1. CuPdCaAs<sub>2</sub> (space group I-4m2): r2SCAN E<sub>f</sub> -0.7 eV/atom
2. AlInAgZr (space group Pmmm): r2SCAN (remark: metallic, and in good metals electrons carry most of the heat) κ<sub>el</sub> at room temperature from the Wiedemann–Franz relation 55 W m-1 K-1, B/G ratio 1.85, speed of sound (longitudinal) 4.95 km/s, speed of sound (transverse waves) 2.78 km/s, v<sub>m</sub> 3.09 km/s, Debye temperature θ<sub>D</sub> 343 K, glass limit of κ<sub>lat</sub> 0.81 W m-1 K-1
3. BiMo6Se8 (space group R-3): r2SCAN absorptive part of the interband relative permittivity at 3 eV 17, absorptive part of the interband relative permittivity at 5 eV 11
4. Hg<sub>2</sub>GeS (space group R3m): r²SCAN+rVV10 energy spacing of the two uppermost valence bands 0.73 eV
5. In<sub>9</sub>MgY<sub>2</sub> (space group P4/mmm): r2SCAN absorptive part of the interband relative permittivity at 0.5 eV 116, absorptive part of the interband relative permittivity at 0.75 eV 71, absorptive part of the interband relative permittivity at 1 eV 56, absorptive part of the interband relative permittivity at 1.25 eV 50, absorptive part of the interband relative permittivity at 1.5 eV 47, absorptive part of the interband relative permittivity at 2 eV 23
6. AuAlSe2 (space group Ibam): r²SCAN+rVV10 shifted to the HSE06 gap refractive index for 589 nm light polarised parallel to the a-axis 2.91, real part of the refractive index for E ∥ b at 589 nm 2.67, n<sub>c</sub>(589 nm) 3.10
7. AgGe<sub>2</sub>AsS<sub>6</sub> (space group C2/c): r2SCAN mean energy of the filled arsenic 4s states measured from the valence band edge -10.50 eV, 4p-projected electron count per As site in the occupied bands 2.6, 3p-projected electron count per S site in the occupied bands 4.5, mean energy of the filled sulfur 3p states measured from the valence band edge -3.08 eV
8. CeNdN2 (space group R-3m): r2SCAN 2p-projected electron count per N site in the occupied bands 4.0, N 2p-band center vs. E<sub>F</sub> (occupied states) -2.75 eV
9. Cu2GeTe2 (space group C2/c): r²SCAN+rVV10 N(E<sub>F</sub>) 0.014 per eV per atom
10. Zr3AgO (space group Cmcm): r2SCAN 4d-projected electron count per Zr site in the occupied bands 3.0, Zr 4d-band center vs. E<sub>F</sub> (occupied states) -1.98 eV, 4d-projected electron count per Ag site in the occupied bands 9.6, Ag 4d-band center vs. E<sub>F</sub> (occupied states) -5.54 eV, 2p-projected electron count per O site in the occupied bands 4.8, O 2p-band center vs. E<sub>F</sub> (occupied states) -7.36 eV
11. IrTeSe<sub>4</sub> (space group C2/m): r²SCAN+rVV10 5d-projected electron count per Ir site in the occupied bands 7.7, Ir 5d-band center vs. E<sub>F</sub> (occupied states) -3.17 eV, 5s-projected electron count per Te site in the occupied bands 1.9, Te 5s-band center vs. E<sub>F</sub> (occupied states) -12.22 eV, 5p-projected electron count per Te site in the occupied bands 3.3, 4p-projected electron count per Se site in the occupied bands 4.3
12. Zn<sub>2</sub>AuTa (space group P4mm): r2SCAN Bader volume averaged over Ta sites 15.7 Å^3, Bader volume averaged over Au sites 19.6 Å^3, Bader volume averaged over Zn sites 13.6 Å^3